DFT results

## C2H7NaO4S2 (Pna21)
r2SCAN+rVV10 results
V_zz at the Na nucleus: 0.34 ×10²¹ V/m²
Na-site field-gradient asymmetry parameter: 0.50
abs(C_Q) for Na: 0.862 MHz
highest Na NQR frequency: 0.449 MHz

## Al2ZnCu (R-3m, #166)
r²SCAN results
V_zz at the Cu nucleus: -1.27 ×10²¹ V/m²
Cu-site field-gradient asymmetry parameter: 0.00
abs(C_Q) for Cu: 6.75 MHz
highest Cu NQR frequency: 3.37 MHz
V_zz at the Zn nucleus: -4.29 ×10²¹ V/m²
Zn-site field-gradient asymmetry parameter: 0.00

## AlMn8Zr2Hf (P3m1, #156)
r²SCAN results
V_zz at the Hf nucleus: -8.18 ×10²¹ V/m²
Hf-site field-gradient asymmetry parameter: 0.42
abs(C_Q) for Hf: 666 MHz
highest Hf NQR frequency: 140 MHz
V_zz at the Al nucleus: -1.10 ×10²¹ V/m²
Al-site field-gradient asymmetry parameter: 0.82

## Bi3NiSr (Pmn21, #31)
r2SCAN+rVV10 results
V_zz at the Sr nucleus: 2.88 ×10²¹ V/m²
Sr-site field-gradient asymmetry parameter: 0.79
abs(C_Q) for Sr: 21.3 MHz
highest Sr NQR frequency: 3.36 MHz
V_zz at the Ni nucleus: -2.92 ×10²¹ V/m²
Ni-site field-gradient asymmetry parameter: 0.04

## YCo4Sn2Ge4 (I-42m)
r²SCAN results
V_zz at the Y nucleus: 4.89 ×10²¹ V/m²
Y-site field-gradient asymmetry parameter: 0.00
V_zz at the Co nucleus: -2.61 ×10²¹ V/m²
Co-site field-gradient asymmetry parameter: 0.46
abs(C_Q) for Co: 26.6 MHz
highest Co NQR frequency: 5.57 MHz

## MgFeV(P2O7)2 (P1)
r2SCAN+U results
V_zz at the Mg nucleus: -1.34 ×10²¹ V/m²
Mg-site field-gradient asymmetry parameter: 0.93
abs(C_Q) for Mg: 6.44 MHz
highest Mg NQR frequency: 1.72 MHz
V_zz at the Fe nucleus: -6.45 ×10²¹ V/m²
Fe-site field-gradient asymmetry parameter: 0.12

## Mo2LaGe2C (P4/mmm, #123)
r²SCAN results
V_zz at the La nucleus: -12.1 ×10²¹ V/m²
La-site field-gradient asymmetry parameter: 0.00
abs(C_Q) for La: 60.4 MHz
highest La NQR frequency: 12.9 MHz
V_zz at the Mo nucleus: 15.7 ×10²¹ V/m²
Mo-site field-gradient asymmetry parameter: 0.67

## AuNiCa (Imma, #74)
r²SCAN results
V_zz at the Ca nucleus: -0.13 ×10²¹ V/m²
Ca-site field-gradient asymmetry parameter: 0.74
abs(C_Q) for Ca: 0.131 MHz
highest Ca NQR frequency: 0.026 MHz
V_zz at the Ni nucleus: -2.40 ×10²¹ V/m²
Ni-site field-gradient asymmetry parameter: 0.89

## BiSn3In (Pnma, #62)
r2SCAN+rVV10 results
V_zz at the In nucleus: 6.47 ×10²¹ V/m²
In-site field-gradient asymmetry parameter: 0.58
abs(C_Q) for In: 121 MHz
highest In NQR frequency: 19.6 MHz
V_zz at the Bi nucleus: -26.8 ×10²¹ V/m²
Bi-site field-gradient asymmetry parameter: 0.43

## ZrAg4 (I4/m)
r²SCAN results
V_zz at the Zr nucleus: -4.71 ×10²¹ V/m²
Zr-site field-gradient asymmetry parameter: 0.00
abs(C_Q) for Zr: 20.1 MHz
highest Zr NQR frequency: 6.02 MHz
V_zz at the Ag nucleus: -3.39 ×10²¹ V/m²
Ag-site field-gradient asymmetry parameter: 0.03

## AuIrCa2N (P4/mmm, #123)
r²SCAN results
V_zz at the Ca nucleus: -3.51 ×10²¹ V/m²
Ca-site field-gradient asymmetry parameter: 0.56
abs(C_Q) for Ca: 3.47 MHz
highest Ca NQR frequency: 0.719 MHz
V_zz at the N nucleus: -3.66 ×10²¹ V/m²
N-site field-gradient asymmetry parameter: 0.00

## CrMn2NaF8 (Cmmm, #65)
r2SCAN+U results
V_zz at the Na nucleus: -1.66 ×10²¹ V/m²
Na-site field-gradient asymmetry parameter: 0.81
abs(C_Q) for Na: 4.17 MHz
highest Na NQR frequency: 2.30 MHz
V_zz at the Mn nucleus: 1.97 ×10²¹ V/m²
Mn-site field-gradient asymmetry parameter: 0.80

## chalcopyrite NaPN2 (I-42d)
r²SCAN results
V_zz at the Na nucleus: 1.57 ×10²¹ V/m²
Na-site field-gradient asymmetry parameter: 0.00
abs(C_Q) for Na: 3.94 MHz
highest Na NQR frequency: 1.97 MHz
V_zz at the P nucleus: 0.36 ×10²¹ V/m²
P-site field-gradient asymmetry parameter: 0.00

## KBaInSb2 (C2/m)
r2SCAN+rVV10 results
V_zz at the K nucleus: -2.04 ×10²¹ V/m²
K-site field-gradient asymmetry parameter: 0.39
abs(C_Q) for K: 2.97 MHz
highest K NQR frequency: 1.52 MHz
V_zz at the Ba nucleus: 9.98 ×10²¹ V/m²
Ba-site field-gradient asymmetry parameter: 0.19

## Ba5SbP2 (I4/mcm, #140)
r2SCAN+rVV10 results
V_zz at the Sb nucleus: -0.72 ×10²¹ V/m²
Sb-site field-gradient asymmetry parameter: 0.00
abs(C_Q) for Sb: 9.45 MHz
highest Sb NQR frequency: 2.84 MHz
V_zz at the P nucleus: 0.99 ×10²¹ V/m²
P-site field-gradient asymmetry parameter: 0.94

## CuNb2 (P4/nmm, #129)
r²SCAN results
V_zz at the Cu nucleus: 1.20 ×10²¹ V/m²
Cu-site field-gradient asymmetry parameter: 0.00
abs(C_Q) for Cu: 6.38 MHz
highest Cu NQR frequency: 3.19 MHz

## Ac2SI2 (R-3m, #166)
r2SCAN+rVV10 results
V_zz at the Ac nucleus: 0.55 ×10²¹ V/m²
Ac-site field-gradient asymmetry parameter: 0.03
V_zz at the S nucleus: 0.04 ×10²¹ V/m²
V_zz at the I nucleus: 3.28 ×10²¹ V/m²
I-site field-gradient asymmetry parameter: 0.00
abs(C_Q) for I: 54.6 MHz

## SrPtIrO6 (P312)
r²SCAN results
V_zz at the Sr nucleus: -4.73 ×10²¹ V/m²
Sr-site field-gradient asymmetry parameter: 0.00
abs(C_Q) for Sr: 34.9 MHz
highest Sr NQR frequency: 5.82 MHz
V_zz at the O nucleus: -8.19 ×10²¹ V/m²
O-site field-gradient asymmetry parameter: 0.92

## SnGe3Se4 (Pmn21)
r2SCAN+rVV10 results
V_zz at the Sn nucleus: -14.8 ×10²¹ V/m²
Sn-site field-gradient asymmetry parameter: 0.46

## Cu2Ni2Sr3As4 (P-3m1, #164)
r²SCAN results
V_zz at the Ni nucleus: 4.11 ×10²¹ V/m²
Ni-site field-gradient asymmetry parameter: 0.00
abs(C_Q) for Ni: 16.1 MHz
highest Ni NQR frequency: 8.06 MHz
V_zz at the Cu nucleus: 10.1 ×10²¹ V/m²
Cu-site field-gradient asymmetry parameter: 0.00

## K2SeI2Br4 (I4/m, #87)
r2SCAN+rVV10 results
V_zz at the I nucleus: 69.8 ×10²¹ V/m²
I-site field-gradient asymmetry parameter: 0.00
abs(C_Q) for I: 1162 MHz
highest I NQR frequency: 349 MHz
V_zz at the Br nucleus: 47.5 ×10²¹ V/m²
Br-site field-gradient asymmetry parameter: 0.06

## C15H12BrNO2S (P-1, #2)
r2SCAN+rVV10 results
V_zz at the N nucleus: -8.05 ×10²¹ V/m²
N-site field-gradient asymmetry parameter: 0.19
abs(C_Q) for N: 3.98 MHz
highest N NQR frequency: 3.17 MHz
V_zz at the S nucleus: 16.0 ×10²¹ V/m²
S-site field-gradient asymmetry parameter: 0.66

## Ti3CsF9 (C2/m, #12)
r2SCAN+U results
V_zz at the Cs nucleus: 3.99 ×10²¹ V/m²
Cs-site field-gradient asymmetry parameter: 0.26
abs(C_Q) for Cs: 0.331 MHz
highest Cs NQR frequency: 0.070 MHz

## RhNiBO5 (P-1, #2)
r2SCAN+U results
V_zz at the Ni nucleus: 9.56 ×10²¹ V/m²
Ni-site field-gradient asymmetry parameter: 0.53
abs(C_Q) for Ni: 37.4 MHz
highest Ni NQR frequency: 19.6 MHz
V_zz at the B nucleus: -0.19 ×10²¹ V/m²
B-site field-gradient asymmetry parameter: 0.69